First-principles data

At the r2SCAN+rVV10 level, the reaction Si-CH3 + HCl → Si-Cl + CH4 of one molecule with one Si-CH3 bond in hydrogenated amorphous silicon carbonitride (a-SiCN:H, 39 at.% H, Si₃₆N₂₂C₂₈H₅₄ cell) (at one 1.87 Å bond picked as typical, with the attacked Si bonded to 4 C, and the leaving C to 3 H and 1 Si at angles of 111°, 111° and 112° to the bond, in the product) (remark: the glass is a bond-switching model) shows a q_Bader(attacked Si) of 2.82 e and an AIM charge on the chlorine atom from the reactant molecule of -0.79 e.
According to r2SCAN+rVV10, the reaction Si-O + H2 → Si-H + H-O of one molecule with one Si-O bond in amorphous Si₃₆O₇₅H₆ cell representing SiO₂ with one OH per six silicon atoms (unreacted host alone, at one 1.63 Å bond selected for a low saddle-point energy, between the attacked Si (bonded to 4 O) and the leaving O (bonded to 2 Si, bond angle 138°)) (remark: the glass is a bond-switching model) has a q_Bader(attacked Si) of 3.26 e and a Bader charge of the leaving oxygen of -1.63 e.
According to r2SCAN+rVV10, the reaction Si-O + H2O → Si-OH + H-O of one molecule with one Si-O bond in SiO₂ in the amorphous state (in the product state after cleavage of one typical Si–O bond (length 1.62 Å, Si–O–Si angle 128°, Si center bound to 4 O, departing O to 2 Si)) (remark: a learned potential made the glass) has a q_Bader(attacked Si) of 3.26 e, a Bader charge of the leaving oxygen of -1.46 e, an AIM charge on the oxygen atom from the reactant molecule of -1.47 e and an atoms-in-molecules (AIM) net charge of the transferred hydrogen of 0.66 e.
According to r2SCAN+rVV10, the reaction Si-O + HCl → Si-Cl + H-O of one molecule with one Si-O bond in Si₂N₂O in the amorphous state (in the product state for one 1.63 Å bond selected for its low-energy transition state, attacked Si coordinated to 3 O and 1 N, leaving O to 2 Si at 122° to that bond) (remark: a learned potential made the glass; the attacked bond doesn't fully break) has a q_Bader(attacked Si) of 3.14 e, a Bader charge of the leaving oxygen of -1.53 e, an AIM charge on the chlorine atom from the reactant molecule of -0.74 e and an atoms-in-molecules (AIM) net charge of the transferred hydrogen of 0.68 e.
At the r2SCAN+rVV10 level, the reaction Si-O + H2O → Si-OH + H-O of one molecule with one Si-O bond in amorphous organosilicate dielectric (SiCOH) averaging 0.67 methyl groups per silicon atom (simulated as Si₂₇C₁₈O₄₅H₅₄) (at one 1.62 Å bond picked as typical, with the attacked Si bonded to 3 O and 1 C, and the leaving O to 2 Si at an angle of 150° to the bond, before the molecule comes) (remark: the glass is a bond-switching model) shows a q_Bader(attacked Si) of 3.16 e and a Bader charge of the leaving oxygen of -1.64 e.
According to r2SCAN+rVV10, the reaction Si-O + HF → Si-F + H-O of one molecule with one Si-O bond in methylated silica glass (SiCOH) with three Si atoms per methyl group (simulation cell Si₃₀C₁₀O₅₅H₃₀) (in the product state after cleavage of one typical Si–O bond (length 1.6 Å, Si–O–Si angle 164°, Si center bound to 4 O, departing O to 2 Si)) (remark: the glass is a bond-switching model) has a q_Bader(attacked Si) of 3.28 e, a Bader charge of the leaving oxygen of -1.44 e, an AIM charge on the fluorine atom from the reactant molecule of -0.86 e and an atoms-in-molecules (AIM) net charge of the transferred hydrogen of 0.63 e.
According to r2SCAN+rVV10, the reaction Si-N + HF → Si-F + H-N of one molecule with one Si-N bond in amorphous SiOCN with 11 at.% H (Si₄₀O₄₀N₁₈C₁₀H₁₄ model) (at one 1.73 Å bond picked for a low transition state, with the attacked Si bonded to 3 O and 1 N, and the leaving N to 1 H and 2 Si at angles of 116° and 116° to the bond, before the molecule comes) (remark: the glass is a bond-switching model) has a q_Bader(attacked Si) of 3.23 e and a Bader charge of the leaving nitrogen of -2.00 e.
According to r2SCAN+rVV10, the reaction Si-N + NH3 → Si-NH2 + H-N of one molecule with one Si-N bond in amorphous hydrogenated silicon nitride (SiN:H) with 20 atomic percent hydrogen (simulation cell Si₄₄N₆₂H₂₆) (at one 1.78 Å bond picked for a low transition state, with the attacked Si bonded to 1 H and 3 N, and the leaving N to 3 Si at angles of 107° and 120° to the bond, in the product) (remark: the glass is a bond-switching model) has a q_Bader(attacked Si) of 2.98 e, a Bader charge of the leaving nitrogen of -1.99 e, an AIM charge on the nitrogen atom from the reactant molecule of -1.64 e and an atoms-in-molecules (AIM) net charge of the transferred hydrogen of 0.44 e.